Compound	Space group	System	Method	Surface energy [J/m2]	expt.
Ca4Sb2S	No. 122	(100)-oriented surface	DFT (r2SCAN)	0.53	-
CrNiRh2	No. 123	(100)-oriented surface	DFT (r2SCAN)	2.43	-
Hf4Cd2N	No. 227	(311)-oriented surface	r2SCAN+rVV10	1.88	-
ZnSnBi2	No. 122	(213)-oriented surface	DFT (r2SCAN)	0.46	-
Tc5Si3	I4/mcm	(112) surface	DFT-PBEsol	2.50	-
Sc2NiSi	No. 225	(110)-oriented surface, no spin	r2SCAN+rVV10	1.36	-
Al2S3	No. 9	(201)-oriented surface	DFT (r2SCAN)	0.52	-
VNi	No. 141	(114)-oriented surface	DFT (r2SCAN)	2.56	-
beta-Zr	-	(310)-oriented surface	DFT (r2SCAN)	1.58	Zr (α (hcp), P63/mmc): mean surface energy = 1.9 J/m²
Y5InTe4	No. 87	(110)-oriented surface	r2SCAN+rVV10	0.76	-
Ti6ON2	No. 58	(013)-oriented surface	r2SCAN+rVV10	2.74	-
Zr3ZnN	No. 63	(011)-oriented surface	DFT (r2SCAN)	1.86	-
La2Mo2O9	No. 1	(100)-oriented surface	DFT (r2SCAN)	0.60	-
La4N3F	No. 65	(130)-oriented surface	DFT (r2SCAN)	0.91	-
Sc3PdAl3Ge2	No. 189	(21-30)-oriented surface	r2SCAN+rVV10	1.54	-
Heusler Ni2TiIn	-	(331)-oriented surface, no spin	DFT (r2SCAN)	1.84	-
LiFeO2	No. 92	(100)-oriented surface	r2SCAN+U	1.05	-
ScWSi	No. 189	(10-11)-oriented surface	DFT (LDA)	2.31	-
CaSnSe2	I41/amd	(103) surface	r2SCAN+rVV10	0.53	-
Al2SbP	No. 122	(211)-oriented surface	r2SCAN+rVV10	1.01	-
CdZnSe2	I-42d	(102) surface	DFT (r2SCAN)	0.39	-
Sc6Ni5Ru	No. 65	(111)-oriented surface, no spin	DFT (r2SCAN)	1.67	-
CaGd2BeO5	No. 33	(210)-oriented surface	DFT (r2SCAN)	1.39	-
(N3S4)(NO3)	P21/c	(10-1) surface	r2SCAN+rVV10	0.19	-